NbAlSr2O6 (P4/mmm, #123)
functional: DFT-LDA
remark: doubtful: it includes the strain energy of another functional's geometry
E_form: -3.33 eV atom⁻¹

ZrSiC2 (P3m1, #156)
functional: DFT (r2SCAN)
E_form: -0.14 eV atom⁻¹

CsNiRhF6 (Imma)
functional: PBE+U
E_form: -2.37 eV atom⁻¹

Hf5Nb2N7 (C2/m)
functional: DFT (PBE)
E_form: -1.48 eV atom⁻¹